{"formula": "Cu_i near the SiO2/Si3N4 interface", "case": "0.5 Å into the amorphous SiO2 from interface 2, bonded to 2 N + 2 O at charge +2, bonded to 1 N + 1 O + 2 Si at charge -1, Fermi level at the VBM of amorphous Si3N4, against fcc Cu", "xc": "HISS", "remark": "one site in one model; a hybrid's energy for a metal is a doubtful reference; not checked against measurements", "formation energy (q = +2) [eV]": -0.66, "formation energy (q = 0) [eV]": 3.41}
{"formula": "Ni(dmap) adsorbed on Ni/Si-terminated NiSi(111) precovered with 13.0 Si per nm²", "case": "1.54 nm² cell, dmap: 1-dimethylamino-2-propoxide", "xc": "optB88-vdW//rev-vdW-DF2", "remark": "the same calculation in rev-vdW-DF2 missed its lab check on clean surfaces; the surface itself rearranges; the search may have missed a lower arrangement of the layer", "formation energy w.r.t. Ni(s) + CH4(g) + H2O(g) + NH3(g) + H2(g) [eV]": 1.49}
{"formula": "missing Si atom close to the Si3N4/Si(001) heterointerface", "case": "Si side of interface 1, depth 2.5 Å, site with 4 Si neighbors, E_F = E_VBM of Si, Si reference", "xc": "r²SCAN", "remark": "one site in one model; includes a wider rearrangement of the stack; the carrier is trapped on other atoms nearby; its rebonding leaves an atom further out short of a bond; not converged with the cell's size; not checked against measurements", "formation energy (q = +1) [eV]": 2.84, "formation energy (q = -1) [eV]": 3.37}
{"formula": "AlH3F adsorbed on the Al/Ru-terminated RuAl(110) surface", "xc": "RPBE//rev-vdW-DF2", "remark": "the same calculation in rev-vdW-DF2 missed its lab check", "formation energy referenced to solid Al and gas-phase HF and H2 [eV]": -3.16}
{"formula": "missing O atom near the interface of amorphous ZrO2 with amorphous SiO2", "case": "interface 2, depth 2.7 Å into a-SiO2, first shell of 2 Si, Fermi energy at the a-ZrO2 VBM, molecular O2 as reference", "xc": "HSE06", "remark": "one site in one model; not checked against measurements", "formation energy (q = 0) [eV]": 5.73}
{"formula": "HCOO adsorbed on CO-precovered Mo(110) with 10.7 CO per nm²", "case": "lateral cell area: 1.12 nm²", "xc": "RPBE//rev-vdW-DF2", "remark": "the same calculation in rev-vdW-DF2 missed its lab check on clean surfaces", "formation energy w.r.t. H2O(g) + CH4(g) + H2(g) [eV]": 2.55, "coverage-induced change in adsorption energy from the clean surface (positive if weaker) [eV]": 1.57}
{"formula": "interstitial C atom close to the interface between SiO2 and 4H-SiC(11-20)", "case": "2.5 Å into the amorphous SiO2 from interface 2, bonded to 2 O + 1 Si at charge +2, bonded to 2 O + 1 Si at charge -2, Fermi level at the VBM of 4H-SiC, against graphite", "xc": "HSE06", "remark": "one site in one model; includes a wider rearrangement of the stack; the defect moves or rebonds away from this site; not checked against measurements", "formation energy (q = +1) [eV]": 2.10}
{"formula": "interstitial oxygen in low-density amorphous InGaZnO4 (5.53 g/cm³)", "case": "at a site where it rests at charge 0 as a peroxide ion, with O bonded to Ga at 1.86 Å, and O bonded to Zn at 2.12 Å, Zn at 2.14 Å, In at 2.22 Å, Fermi level at the conduction band minimum, against ½O2", "xc": "HSE06", "remark": "a learned potential made the glass; not checked against measurements, and a related check on crystals missed; one site in one model; a lower form exists", "defect formation energy, q = -2 [eV]": -1.02}
{"formula": "tin substituting for indium near the interface of amorphous HfO2 on amorphous In3GaZn2O8", "case": "6.3 Å into the amorphous In3GaZn2O8 from interface 2, at a site bonded to 5 O, Fermi level at the VBM of amorphous In3GaZn2O8, against grey Sn and tetragonal In", "xc": "HISS", "remark": "one site in one model; a hybrid's energy for a metal is a doubtful reference; not checked against measurements", "formation energy (q = +1) [eV]": -2.49}
{"formula": "interstitial H near the interface of Al2O3 on cation-terminated In0.5Ga0.5As(001)", "case": "4.3 Å into the In0.5Ga0.5As from interface 1, the upper cation-terminated (001) face of In0.5Ga0.5As against Al2O3, bonded to 1 As at charge +1, bonded to 1 Ga at charge -1, Fermi level at the VBM of In0.5Ga0.5As, against H2 molecules", "xc": "HISS", "remark": "one site in one model; its depth differs with its charge; not checked against measurements", "formation energy (q = +1) [eV]": 0.46}
{"formula": "Ir(cod)Cp adsorbed on Ir(211) precovered with 7.7 NH per nm²", "case": "1.82 nm² cell, cod: 1,5-cyclooctadiene", "xc": "r2SCAN+rVV10//rev-vdW-DF2", "remark": "the same calculation in rev-vdW-DF2 missed its lab check on clean surfaces", "formation energy (against Ir(cod)Cp(g)) [eV]": -1.71, "coverage-induced change in adsorption energy from the clean surface (positive if weaker) [eV]": 2.88}
{"formula": "atomic N adsorbed on Al/Cu-terminated η2-CuAl(001) (axes b < c < a)", "xc": "r2SCAN+rVV10//rev-vdW-DF2", "remark": "the same calculation in rev-vdW-DF2 missed its lab check", "formation energy ΔE_f with respect to gaseous NH3 and H2 [eV]": 0.44}
{"formula": "interstitial C near the a-Al2O3/a-InGaZn4O7 interface", "case": "2.0 Å into the amorphous Al2O3 from interface 2, bonded to 1 Al + 2 O at charge +2, bonded to 2 Al + 1 O at charge 0, Fermi level at the VBM of amorphous InGaZn4O7, against graphite", "xc": "r²SCAN", "remark": "one site in one model; not converged with the cell's size; not checked against measurements", "formation energy (q = +1) [eV]": 3.69}
{"formula": "a Ge vacancy near the interface of HfO2/SiO2 on Si0.5Ge0.5(001) strained to Si", "case": "1.7 Å into the Si0.5Ge0.5 from interface 1, the upper (001) face of Si0.5Ge0.5 against SiO2, at a site bonded to 4 Si, Fermi level at the VBM of Si0.5Ge0.5, against Ge", "xc": "HSE06", "remark": "one site in one model; includes a wider rearrangement of the stack; not checked against measurements", "formation energy (q = 0) [eV]": 3.09, "formation energy (q = -1) [eV]": 3.33}
{"formula": "F on O's site in amorphous In-Ga-Zn oxide (In:Ga:Zn = 3:1:2)", "case": "at an O site originally bonded to Zn at 1.94 Å, Ga at 1.95 Å, Zn at 2.06 Å, In at 2.24 Å, Fermi level at the conduction band minimum, against ½F2 and ½O2", "xc": "HISS", "remark": "a learned potential made the glass; not checked against measurements; one site in one model; may include the glass's own relaxation; includes a lasting rearrangement of the glass", "defect formation energy, q = +1 [eV]": -1.10}
{"formula": "N on O's site in amorphous Ga-Zn oxide (Ga:Zn = 5:1)", "case": "mean over sites, Fermi level at the conduction band minimum, against ½N2 and ½O2", "xc": "HISS", "remark": "a learned potential made the glass; not checked against measurements, and a related check on crystals missed; a single hole may be bound too weakly", "defect formation energy, q = 0 [eV]": 4.71}
{"formula": "CHOH adsorbed on Rh(111) precovered with 1.9 (EtCp) per nm²", "case": "1.57 nm² cell", "xc": "r2SCAN+rVV10//rev-vdW-DF2", "remark": "the same calculation in rev-vdW-DF2 missed its lab check on clean surfaces; the slab's lower magnetic state isn't used", "formation energy w.r.t. CH4(g) + H2O(g) + H2(g) [eV]": 1.39}
{"formula": "As on In's site near the interface of HfO2 on In-terminated InAs(001)", "case": "0.9 Å into the InAs from interface 2, the lower cation-terminated (001) face of InAs against HfO2, at a site bonded to 2 As + 2 O, Fermi level at the VBM of InAs, against grey As and tetragonal In", "xc": "HSE06", "remark": "one site in one model; a hybrid's energy for a metal is a doubtful reference; not checked against measurements", "formation energy (q = +2) [eV]": 0.03, "formation energy (q = +1) [eV]": 0.84, "formation energy (q = 0) [eV]": 1.39}
{"formula": "nitrogen substituting for oxygen near the interface of amorphous HfO2 on amorphous InGaZn4O7", "case": "1.7 Å into the amorphous HfO2 from interface 2, at a site bonded to 3 Hf, Fermi level at the VBM of amorphous InGaZn4O7, against N2 molecules and O2 molecules", "xc": "r²SCAN", "remark": "one site in one model; includes a wider rearrangement of the stack; not converged with the cell's size; its depth differs with its charge; not checked against measurements", "formation energy (q = +2) [eV]": 2.84}
{"formula": "In on Si's site near the interface of amorphous SiO2 on amorphous InGaZnO4 (model 2)", "case": "5.7 Å into the amorphous SiO2 from interface 1, at a site bonded to 4 O, Fermi level at the VBM of amorphous InGaZnO4, against tetragonal In and Si", "xc": "HSE06", "remark": "one site in one model; a hybrid's energy for a metal is a doubtful reference; not checked against measurements", "formation energy (q = +1) [eV]": 7.13, "formation energy (q = 0) [eV]": 7.25, "formation energy (q = -1) [eV]": 7.71}
{"formula": "fluorine interstitial (F_i) in a-In-Ga-Zn-O with In:Ga:Zn = 1:1:4", "case": "site where it relaxes to a fluoride ion in the -1 charge state, d(F–Zn) = 2.12 Å, d(F–In) = 2.20, 2.45 Å, E_F = E_C, μ_F = ½E(F2)", "xc": "HSE06 (relaxed in HSE06)", "remark": "a learned potential made the glass; not checked against measurements; one site in one model", "defect formation energy, q = -1 [eV]": -3.55}
{"formula": "CH3CHI adsorbed on CH2CHCHCH2-precovered Ru(0001) with 2.0 CH2CHCHCH2 per nm²", "case": "lateral cell area: 1.02 nm²", "xc": "rev-vdW-DF2", "remark": "this method missed its lab check on clean surfaces; an adsorbed state may be short-lived", "formation energy w.r.t. CH4(g) + HI(g) + H2(g) [eV]": 2.02, "coverage-induced change in adsorption energy from the clean surface (positive if weaker) [eV]": 0.14}
{"formula": "CH2CHC surface species on a Ni2Al3(10-11) slab with aluminum termination", "xc": "optB88-vdW//rev-vdW-DF2", "remark": "the same calculation in rev-vdW-DF2 missed its lab check", "formation energy ΔE_f with respect to gaseous CH4 and H2 [eV]": 2.57}
{"formula": "molybdenum substituting for aluminum near the interface of amorphous Al2O3 on amorphous InGaZnO4", "case": "0.6 Å into the amorphous Al2O3 from interface 2, at a site bonded to 4 O, Fermi level at the VBM of amorphous InGaZnO4, against bcc Mo and fcc Al", "xc": "HISS", "remark": "one site in one model; not converged with the cell's size; a hybrid's energy for a metal is a doubtful reference; not checked against measurements", "formation energy (q = +1) [eV]": 1.33}
{"formula": "interstitial In near the interface of amorphous Al2O3 on amorphous InGa3Zn2O8", "case": "2.8 Å into the amorphous InGa3Zn2O8 from interface 1, bonded to 6 O at charge +3, bonded to 1 Ga + 3 O at charge +1, Fermi level at the VBM of amorphous InGa3Zn2O8, against tetragonal In", "xc": "r²SCAN", "remark": "one site in one model; not checked against measurements", "formation energy (q = +2) [eV]": -2.64, "formation energy (q = +1) [eV]": -0.94}
{"formula": "Al(N(CH3)2) adsorbed on Al/Co-terminated CoAl(110) precovered with 14.3 Al per nm²", "case": "lateral cell area: 0.91 nm²", "xc": "rev-vdW-DF2", "remark": "this method missed its lab check on clean surfaces", "formation energy relative to Al(s), CH4(g), NH3(g) and H2(g) [eV]": 0.60, "coverage-induced change in adsorption energy from the clean surface (positive if weaker) [eV]": 0.60}
{"formula": "HCO surface species on a Mo5Si3(110) slab with silicon termination", "xc": "rev-vdW-DF2", "remark": "this method missed its lab check", "formation energy w.r.t. CH4(g) + H2O(g) + H2(g) [eV]": 1.22}
{"formula": "oxygen vacancy (V_O) in amorphous indium gallium tin oxide with In:Ga:Sn = 4:1:1", "case": "O site with 3 In + 1 Ga neighbours, averaged over 4 sites, E_F = CBM, ½O2 reference", "xc": "HSE06", "remark": "a learned potential made the glass; not checked against measurements", "defect formation energy, q = +2 [eV]": 2.42}
{"formula": "an O vacancy holding one H in amorphous In-W oxide (In:W = 14:1)", "case": "mean over sites, Fermi level at the conduction band minimum, against ½O2 and ½H2", "xc": "HSE06", "remark": "a learned potential made the glass; not checked against measurements; single trapped electrons weren't searched, and may be lower in hybrids", "defect formation energy, q = +1 [eV]": 2.63}
{"formula": "Rh(C2H4)(ads) on (Al,Rh)-terminated RhAl(110) with preadsorbed Al (11.9 nm⁻²)", "case": "lateral cell area: 1.01 nm²", "xc": "rev-vdW-DF2", "remark": "this method missed its lab check on clean surfaces", "formation energy referenced to solid Rh and gas-phase CH4 and H2 [eV]": 0.02, "coverage-induced change in adsorption energy from the clean surface (positive if weaker) [eV]": -1.98}
{"formula": "interstitial H near the interface of HfO2 on GaAs(110)", "case": "1.7 Å into the amorphous HfO2 from interface 2, the lower (110) face of GaAs against HfO2, bonded to 1 O at charge +1, bonded to 1 Ga + 1 Hf at charge -1, Fermi level at the VBM of GaAs, against H2 molecules", "xc": "HSE06", "remark": "one site in one model; not checked against measurements", "formation energy (q = +1) [eV]": -0.58}
{"formula": "SiH3SiHSiH3 adsorbed on Si-terminated CoSi2(111) precovered with 2.7 Me-amd per nm²", "case": "1.49 nm² cell, Me-amd: N,N'-dimethylacetamidinate", "xc": "r2SCAN+rVV10//rev-vdW-DF2", "remark": "the same calculation in rev-vdW-DF2 missed its lab check on clean surfaces; the layer has a lower arrangement that the search missed", "formation energy ΔE_f with respect to gaseous SiH4 and H2 [eV]": -0.67}